Relaxed structures from a DFT study of Cu on Si's site at the C core of the 90° Shockley partial in SiC (F-43m)

They can include metastable forms and reference structures, such as a clean host or a free molecule. Learned potentials proposed many of the starting structures, and made any amorphous part.

The defect in the dipole's cell (C288CuSi287, charge +1), relaxed in r2SCAN:
576
Lattice="15.0888 -15.1411 0.0158 16.9147 15.1411 -0.0209 0 0 12.3218" pbc="T T T"
C 15.71 -12.927 0.015
Si 17.46 -12.286 0.014
C 12.058 -10.409 0.016
Si 13.84 -9.774 0.012
C 8.443 -7.883 0.021
C 13.824 -7.88 0.007
Si 10.241 -7.239 0.006
Si 6.6 -4.696 0.014
C 27.827 -2.896 0.027
C 6.525 -2.804 0.008
Si 2.875 -2.196 0.015
C 2.619 -0.309 0.035
C 14.293 -0.311 -0.001
Si 0.816 0.323 0.01
Si 6.051 0.361 0.018
C 16.277 2.214 -0.006
C 27.281 2.167 0.016
Si 29.056 2.84 0.002
Si 12.823 2.904 -0.004
C 18.152 4.735 0
C 23.552 4.676 0.035
C 12.864 4.771 0.002
Si 25.353 5.331 0.012
Si 14.627 5.382 0
Si 19.949 5.355 0.007
C 14.632 7.261 0.005
C 19.965 7.252 0.005
Si 11.094 7.864 0.015
Si 16.398 7.89 0.001
Si 21.755 7.887 0.011
C 11.063 9.74 0.039
C 16.359 9.778 0
C 21.73 9.788 0
Si 12.815 10.367 0.01
Si 18.126 10.41 -0.003
C 18.029 12.299 -0.009
Si 14.47 12.915 -0.009
Si 10.916 0.504 0.133
Si 23.542 2.75 0.074
Cu 24.473 -2.197 0.155
C 25.231 -0.476 0.856
Si 8.812 0.507 1.167
C 9.409 -2.732 1.449
C 26.68 -0.435 1.386
C 20.032 -10.367 1.528
Si 16.508 -9.77 1.547
C 11.131 -7.883 1.55
C 16.491 -7.883 1.543
C 21.776 -7.88 1.53
Si 18.261 -7.254 1.538
Si 23.546 -7.287 1.541
Si 12.931 -7.25 1.548
C 18.294 -5.37 1.535
C 23.534 -5.431 1.541
C 12.967 -5.349 1.546
Si 20.071 -4.764 1.531
Si 9.367 -4.66 1.51
Si 14.772 -4.727 1.542
C 20.178 -2.877 1.511
C 14.881 -2.834 1.542
Si 21.981 -2.283 1.528
Si 16.698 -2.202 1.53
Si 11.337 -2.15 1.524
C 22.216 -0.396 1.478
C 16.939 -0.316 1.52
Si 18.762 0.312 1.49
Si 30.189 0.319 1.526
C 3.262 2.228 1.536
C 13.646 2.225 1.536
C 18.962 2.199 1.525
C 8.449 2.32 1.464
Si 20.795 2.803 1.533
Si 4.984 2.903 1.516
Si 15.424 2.854 1.536
Si 10.2 2.95 1.521
C 15.493 4.741 1.54
C 20.847 4.707 1.545
C 26.249 4.668 1.547
C 10.218 4.8 1.533
Si 6.698 5.401 1.503
Si 11.986 5.39 1.539
Si 17.273 5.371 1.54
C 11.983 7.258 1.549
C 17.288 7.262 1.542
Si 13.744 7.881 1.545
Si 19.07 7.892 1.543
C 13.707 9.76 1.548
C 19.039 9.788 1.54
Si 15.461 10.4 1.54
Si 20.82 10.43 1.539
C 15.369 12.287 1.531
Si 17.112 12.932 1.53
C 16.895 14.823 1.527
C 13.058 -12.93 1.557
Si 14.821 -12.291 1.556
C 14.741 -10.403 1.551
Si 11.137 -9.798 1.558
Si 7.545 -7.231 1.563
C 7.55 -5.298 1.55
Si 25.26 -4.772 1.589
C 3.824 -2.814 1.56
Si 26.994 -2.283 1.584
Si 5.61 -2.146 1.571
C 5.338 -0.258 1.615
C 11.754 -0.296 1.586
Si 3.482 0.343 1.567
Si 13.499 0.333 1.554
Si 26.288 2.736 1.565
Si 22.654 5.328 1.571
C 22.668 7.25 1.553
C 24.398 2.101 1.66
C 25.282 -2.877 1.787
Si 23.926 0.232 1.959
C 9.092 -0.276 2.894
Si 8.6 -2.104 3.022
C 19.555 -0.339 3.043
C 29.308 -0.327 3.037
Si 21.345 0.26 3.013
Si 27.46 0.288 3.015
Si 7.579 2.949 3.013
C 7.581 4.804 3.038
C 15.718 -12.925 3.096
Si 17.468 -12.285 3.095
C 12.056 -10.414 3.095
C 17.397 -10.401 3.087
Si 13.839 -9.776 3.091
Si 19.151 -9.761 3.078
C 8.443 -7.883 3.1
C 13.825 -7.883 3.086
C 19.133 -7.888 3.077
Si 15.609 -7.254 3.083
Si 20.895 -7.275 3.073
Si 10.238 -7.228 3.087
C 15.647 -5.363 3.079
C 20.905 -5.415 3.075
C 10.257 -5.3 3.072
Si 22.667 -4.841 3.082
Si 12.081 -4.701 3.085
Si 17.433 -4.736 3.074
Si 6.652 -4.638 3.096
C 22.684 -3.013 3.084
C 27.863 -2.891 3.117
C 12.165 -2.802 3.093
C 17.546 -2.848 3.065
C 6.646 -2.67 3.094
Si 2.868 -2.198 3.094
Si 14.024 -2.188 3.084
Si 19.34 -2.226 3.06
C 2.628 -0.307 3.092
C 14.296 -0.304 3.106
Si 0.829 0.325 3.079
Si 16.104 0.327 3.078
Si 10.865 0.351 3.089
C 21.666 2.148 3.093
C 11.015 2.241 3.056
C 16.285 2.215 3.073
C 27.257 2.177 3.085
C 5.824 2.351 3.068
Si 18.086 2.843 3.069
Si 29.046 2.832 3.073
Si 12.788 2.861 3.071
C 12.844 4.744 3.077
C 18.158 4.736 3.077
C 23.55 4.678 3.132
Si 25.356 5.332 3.094
Si 9.342 5.405 3.067
Si 14.616 5.368 3.079
Si 19.956 5.358 3.083
C 9.336 7.262 3.072
C 14.625 7.251 3.082
C 19.976 7.264 3.083
Si 11.097 7.872 3.084
Si 16.394 7.886 3.082
Si 21.771 7.905 3.088
C 11.075 9.746 3.104
C 16.356 9.774 3.08
C 21.761 9.828 3.079
Si 12.828 10.374 3.093
Si 18.123 10.408 3.078
C 18.025 12.297 3.072
Si 14.482 12.924 3.072
Si 6.013 0.501 3.214
Si 23.538 2.758 3.197
Si 24.346 -2.308 3.307
C 23.818 -0.498 3.795
Si 8.109 0.512 4.252
C 22.287 -0.497 4.42
C 8.439 2.322 4.547
C 13.045 -12.933 4.635
Si 14.815 -12.296 4.635
C 14.737 -10.406 4.632
C 20.03 -10.364 4.628
Si 11.153 -9.774 4.636
Si 16.506 -9.773 4.627
C 11.141 -7.869 4.626
C 16.489 -7.886 4.623
C 21.777 -7.879 4.614
Si 18.258 -7.256 4.618
Si 23.544 -7.281 4.629
Si 7.544 -7.231 4.641
Si 12.936 -7.245 4.625
C 18.286 -5.376 4.616
C 23.542 -5.424 4.633
C 7.549 -5.301 4.636
C 12.972 -5.349 4.62
Si 20.057 -4.77 4.613
Si 9.364 -4.662 4.624
Si 14.775 -4.727 4.619
C 20.132 -2.895 4.609
C 3.806 -2.832 4.629
C 14.888 -2.838 4.615
C 9.403 -2.733 4.619
Si 21.895 -2.328 4.604
Si 26.965 -2.264 4.644
Si 11.295 -2.152 4.648
Si 16.701 -2.203 4.609
Si 5.576 -2.147 4.631
C 26.737 -0.372 4.567
C 16.942 -0.317 4.612
Si 13.437 0.344 4.642
Si 18.744 0.315 4.594
Si 30.172 0.316 4.591
C 3.255 2.229 4.625
C 13.635 2.227 4.615
C 18.951 2.204 4.611
Si 20.776 2.818 4.62
Si 4.98 2.909 4.62
Si 10.194 2.905 4.593
Si 15.422 2.851 4.613
C 15.491 4.739 4.618
C 20.841 4.718 4.627
C 26.283 4.718 4.63
C 10.214 4.772 4.601
Si 6.699 5.4 4.589
Si 11.979 5.381 4.616
Si 17.273 5.367 4.618
C 11.979 7.254 4.623
C 17.287 7.258 4.621
C 22.665 7.257 4.633
Si 13.744 7.875 4.623
Si 19.068 7.887 4.623
C 13.711 9.75 4.627
C 19.034 9.781 4.618
Si 15.461 10.399 4.621
Si 20.814 10.421 4.618
C 15.374 12.289 4.617
Si 17.116 12.934 4.613
C 16.9 14.826 4.596
Si 25.294 -4.813 4.677
C 5.167 -0.284 4.683
C 11.576 -0.267 4.69
Si 3.421 0.336 4.65
Si 26.347 2.819 4.653
Si 22.647 5.341 4.653
C 25.282 -2.963 4.753
C 24.565 2.151 4.753
Si 24.996 0.277 4.984
C 7.826 -0.285 5.963
Si 19.326 -2.221 6.139
Si 8.32 -2.139 6.094
C 19.629 -0.338 6.098
C 29.363 -0.336 6.139
Si 16.093 0.325 6.145
Si 21.501 0.264 6.051
Si 27.572 0.267 6.104
C 21.69 2.159 6.139
C 5.875 2.255 6.144
C 11.07 2.348 6.148
Si 7.588 2.933 6.1
C 7.578 4.789 6.123
Si 9.343 5.387 6.141
C 9.338 7.242 6.148
C 15.711 -12.926 6.178
Si 17.46 -12.284 6.176
C 12.055 -10.412 6.177
C 17.395 -10.397 6.168
Si 13.838 -9.775 6.173
Si 19.148 -9.744 6.16
C 8.443 -7.88 6.182
C 13.823 -7.881 6.168
C 19.135 -7.87 6.159
Si 15.607 -7.253 6.164
Si 20.904 -7.257 6.154
Si 10.241 -7.238 6.167
C 15.642 -5.362 6.161
C 20.924 -5.382 6.156
C 10.272 -5.326 6.152
Si 22.694 -4.787 6.17
Si 6.6 -4.696 6.175
Si 12.09 -4.713 6.16
Si 17.428 -4.735 6.156
C 22.748 -2.899 6.169
C 27.844 -2.911 6.181
C 6.525 -2.804 6.169
C 12.195 -2.821 6.157
C 17.533 -2.845 6.151
Si 2.875 -2.197 6.179
Si 14.033 -2.195 6.156
C 2.62 -0.309 6.199
C 14.294 -0.311 6.158
Si 0.817 0.323 6.175
Si 6.051 0.361 6.18
C 16.278 2.214 6.154
C 27.27 2.16 6.181
Si 18.079 2.844 6.151
Si 23.543 2.763 6.234
Si 29.048 2.834 6.166
Si 12.822 2.904 6.154
C 18.153 4.734 6.16
C 23.549 4.685 6.196
C 12.863 4.773 6.158
Si 25.352 5.336 6.173
Si 14.627 5.383 6.16
Si 19.949 5.354 6.167
C 14.631 7.261 6.164
C 19.965 7.252 6.166
Si 11.1 7.855 6.171
Si 16.397 7.89 6.162
Si 21.755 7.886 6.172
C 11.077 9.718 6.197
C 16.359 9.778 6.163
C 21.73 9.788 6.161
Si 12.824 10.359 6.168
Si 18.126 10.409 6.16
C 18.029 12.299 6.157
Si 14.472 12.911 6.156
Si 24.515 -2.315 6.329
Si 10.916 0.503 6.292
C 25.06 -0.494 6.783
Si 8.813 0.505 7.327
C 26.587 -0.492 7.498
C 9.41 -2.732 7.609
C 22.169 -0.382 7.648
C 8.449 2.317 7.624
C 13.053 -12.935 7.718
Si 14.817 -12.294 7.718
C 14.738 -10.406 7.712
C 20.03 -10.37 7.689
Si 11.132 -9.801 7.718
Si 16.506 -9.772 7.708
C 11.129 -7.885 7.711
C 16.489 -7.885 7.704
C 21.773 -7.886 7.691
Si 12.929 -7.252 7.709
Si 18.258 -7.253 7.699
Si 23.542 -7.3 7.7
Si 7.544 -7.23 7.725
C 23.536 -5.451 7.704
C 12.965 -5.351 7.706
C 18.286 -5.371 7.696
C 7.55 -5.298 7.712
Si 20.058 -4.757 7.693
Si 9.367 -4.661 7.67
Si 14.769 -4.728 7.702
C 20.136 -2.871 7.683
C 3.824 -2.815 7.722
C 14.876 -2.835 7.702
Si 21.905 -2.273 7.688
Si 26.955 -2.328 7.726
Si 11.338 -2.15 7.685
Si 16.69 -2.203 7.691
Si 5.61 -2.147 7.732
C 11.755 -0.297 7.746
C 16.934 -0.317 7.682
Si 3.483 0.343 7.729
Si 13.5 0.333 7.714
Si 18.756 0.313 7.654
Si 30.174 0.313 7.686
C 3.262 2.227 7.697
C 13.646 2.225 7.696
C 18.96 2.2 7.687
Si 26.27 2.731 7.725
Si 20.792 2.806 7.695
Si 4.983 2.902 7.677
Si 10.2 2.946 7.681
Si 15.424 2.854 7.697
C 15.492 4.741 7.7
C 20.846 4.709 7.707
C 26.244 4.667 7.708
C 10.219 4.794 7.691
Si 22.653 5.329 7.734
Si 6.695 5.398 7.663
Si 11.986 5.382 7.699
Si 17.273 5.37 7.701
C 11.985 7.246 7.709
C 17.287 7.261 7.703
C 22.667 7.251 7.716
Si 13.743 7.876 7.707
Si 19.069 7.89 7.704
C 13.706 9.755 7.714
C 19.038 9.786 7.702
Si 15.458 10.397 7.704
Si 20.82 10.429 7.701
C 15.36 12.283 7.701
Si 17.106 12.931 7.696
C 16.887 14.822 7.689
Si 25.282 -4.843 7.774
C 5.338 -0.259 7.775
C 24.383 2.11 7.826
C 25.255 -3.001 7.858
Si 23.914 0.242 8.03
C 9.093 -0.277 9.055
Si 27.4 0.264 9.144
C 17.394 -10.404 9.247
Si 19.148 -9.765 9.239
C 13.821 -7.887 9.247
C 19.127 -7.892 9.238
Si 15.605 -7.257 9.243
Si 20.889 -7.283 9.232
Si 10.236 -7.23 9.248
C 15.641 -5.366 9.24
C 20.893 -5.424 9.232
C 10.256 -5.302 9.233
Si 22.655 -4.86 9.23
Si 12.08 -4.703 9.246
Si 17.425 -4.737 9.235
C 22.65 -3.031 9.209
C 17.527 -2.849 9.231
Si 14.023 -2.189 9.247
Si 19.311 -2.224 9.219
Si 8.601 -2.105 9.183
C 19.544 -0.337 9.211
C 29.273 -0.335 9.188
Si 0.827 0.323 9.238
Si 10.865 0.349 9.25
Si 16.104 0.326 9.242
Si 21.335 0.266 9.175
C 11.015 2.24 9.217
C 16.284 2.214 9.235
C 27.242 2.16 9.241
C 5.823 2.347 9.228
Si 18.085 2.842 9.232
Si 29.035 2.821 9.231
Si 7.578 2.943 9.173
Si 12.788 2.859 9.233
C 12.843 4.741 9.24
C 18.158 4.736 9.239
C 7.578 4.796 9.197
Si 9.341 5.392 9.226
Si 14.615 5.367 9.241
Si 19.955 5.358 9.246
C 9.335 7.243 9.23
C 14.623 7.251 9.246
C 19.976 7.263 9.244
Si 16.393 7.884 9.244
C 16.355 9.772 9.243
C 21.762 9.827 9.241
Si 18.122 10.406 9.24
C 18.023 12.295 9.233
Si 14.452 12.92 9.236
C 15.717 -12.927 9.255
Si 17.466 -12.287 9.255
C 12.05 -10.422 9.255
Si 13.834 -9.781 9.251
C 8.441 -7.885 9.262
Si 6.652 -4.638 9.258
C 27.82 -2.9 9.286
C 12.164 -2.803 9.254
C 6.646 -2.67 9.255
Si 2.867 -2.2 9.255
C 2.626 -0.309 9.252
C 14.296 -0.304 9.268
C 21.656 2.152 9.26
C 23.547 4.676 9.299
Si 25.352 5.328 9.254
Si 11.101 7.84 9.255
Si 21.77 7.904 9.251
C 11.082 9.694 9.277
Si 12.815 10.359 9.261
Si 24.317 -2.354 9.386
Si 6.013 0.498 9.375
Si 23.526 2.752 9.353
C 23.833 -0.523 9.892
Si 8.109 0.51 10.413
C 22.304 -0.515 10.559
Si 21.888 -2.345 10.729
C 26.734 -0.38 10.747
Si 30.164 0.314 10.74
C 8.439 2.32 10.709
Si 6.695 5.39 10.748
C 13.042 -12.936 10.791
Si 14.813 -12.298 10.793
C 14.735 -10.409 10.792
C 20.027 -10.37 10.788
Si 11.15 -9.78 10.795
Si 16.503 -9.775 10.788
C 11.139 -7.873 10.787
C 16.485 -7.889 10.784
C 21.77 -7.893 10.771
Si 18.254 -7.26 10.778
Si 23.538 -7.306 10.782
Si 7.543 -7.233 10.802
Si 12.935 -7.247 10.786
C 23.527 -5.459 10.777
C 12.971 -5.351 10.782
C 18.279 -5.38 10.775
C 7.549 -5.302 10.797
Si 20.05 -4.778 10.769
Si 25.27 -4.848 10.829
Si 9.364 -4.663 10.785
Si 14.773 -4.729 10.781
C 25.23 -3.013 10.81
C 20.116 -2.901 10.759
C 3.807 -2.833 10.789
C 14.885 -2.839 10.781
C 9.402 -2.734 10.781
Si 26.918 -2.265 10.834
Si 11.295 -2.152 10.81
Si 16.697 -2.203 10.775
Si 5.576 -2.148 10.792
C 5.167 -0.285 10.844
C 16.941 -0.318 10.778
Si 3.421 0.334 10.81
Si 13.436 0.344 10.804
Si 18.744 0.315 10.76
C 3.254 2.226 10.785
C 13.635 2.226 10.778
C 18.949 2.204 10.776
Si 20.774 2.818 10.784
Si 26.345 2.805 10.812
Si 4.978 2.905 10.78
Si 10.194 2.903 10.755
Si 15.421 2.85 10.775
C 15.491 4.739 10.78
C 20.84 4.717 10.791
C 26.277 4.707 10.79
C 10.214 4.769 10.765
Si 22.647 5.339 10.816
Si 11.98 5.375 10.784
Si 17.273 5.367 10.78
C 11.98 7.244 10.797
C 17.287 7.257 10.782
C 22.664 7.256 10.796
Si 13.741 7.873 10.789
Si 19.068 7.886 10.784
C 13.705 9.752 10.795
C 19.035 9.78 10.779
Si 15.458 10.398 10.782
Si 20.814 10.42 10.779
C 15.362 12.289 10.774
Si 17.109 12.932 10.77
C 16.893 14.825 10.751
C 11.576 -0.267 10.852
C 24.56 2.117 10.926
Si 24.995 0.225 11.116
C 7.826 -0.285 12.125
Si 21.525 0.253 12.204
C 17.393 -10.4 12.329
Si 19.145 -9.75 12.321
C 19.13 -7.878 12.318
Si 15.608 -7.253 12.325
Si 20.897 -7.274 12.312
C 15.645 -5.362 12.323
C 20.908 -5.407 12.31
C 10.272 -5.327 12.313
Si 22.683 -4.834 12.31
Si 12.09 -4.713 12.322
Si 17.431 -4.735 12.318
C 22.695 -2.993 12.262
C 12.195 -2.821 12.32
C 17.543 -2.845 12.315
Si 14.033 -2.195 12.32
Si 19.343 -2.222 12.299
Si 8.32 -2.139 12.255
C 19.645 -0.341 12.259
C 29.379 -0.332 12.298
Si 16.092 0.326 12.308
Si 27.604 0.287 12.257
C 21.693 2.151 12.301
C 5.874 2.255 12.305
C 11.07 2.349 12.311
Si 18.078 2.844 12.314
Si 7.588 2.933 12.261
C 7.578 4.789 12.284
Si 9.342 5.387 12.303
C 9.335 7.244 12.31
